Calculated properties

Q: What does r2SCAN+rVV10 give for OsRb2Br2Cl4 (Fmmm)?
A: The hole mass (along c) is 1.4 m_e and the hole mass (along b) is 1.6 m_e.

Task: estimate the r2SCAN+rVV10 result for La12Sn5S28 (P1).
Answer: hole mass (at 3° from [01−1]) 3.3 m_e, hole mass (at 4° from a) 5.5 m_e and hole mass (at 5° from [1−1−1]) 8.2 m_e

Task: estimate the r²SCAN result for Cu2BaF8 (P-1).
Answer: hole mass (at 3° from c) 2.6 m_e and hole mass (at 9° from the normal to the ac plane) 5.7 m_e

Task: estimate the r2SCAN+rVV10 result for RbAs2Se4 (P-1).
Answer: hole mass (at 7° from b) 0.63 m_e, hole mass (at 22° from [101]) 1.4 m_e and hole mass (at 13° from [10−1]) 2.6 m_e

Q: What does r2SCAN+rVV10 give for LiCsCl2 (C2/c)?
A: The hole mass (along [101]) is 2.4 m_e, the hole mass (at 17° from [10−1]) is 12 m_e and the hole mass (along b) is 34 m_e.

Q: What does r2SCAN+rVV10 give for SOBr2 (Pca21)?
A: The hole mass (along b) is 5.4 m_e, the hole mass (along c) is 7.8 m_e and the hole mass (along a) is 17 m_e.

Q: What does r²SCAN give for BiLaCa2O6 (R-3)?
A: The hole mass (in the ab plane) is 4.5 m_e and the hole mass (along c) is 4.5 m_e.

Task: estimate the r2SCAN+rVV10 result for C10H20O2 (P21).
Answer: hole mass (along a) 2.0 m_e and hole mass (along b) 42 m_e

Task: estimate the r²SCAN result for Li3CuHf2Se6 (C2/m).
Answer: hole mass (at 14° from the normal to the bc plane) 0.47 m_e, hole mass (along b) 0.57 m_e and hole mass (at 14° from c) 1.0 m_e

Q: What does r2SCAN+rVV10 give for Fr2K5O2Cl3 (I4/mmm)?
A: The hole mass (in the ab plane) is 1.4 m_e and the hole mass (along c) is 32 m_e.

Task: estimate the r2SCAN+rVV10 result for C34H20F4O2 (P-1).
Answer: hole mass (along a) 0.74 m_e

Task: estimate the r2SCAN+rVV10 result for C16H9N3O2 (Cc).
Answer: hole mass (at 6° from [101]) 11 m_e, hole mass (at 20° from c) 19 m_e and hole mass (along b) 35 m_e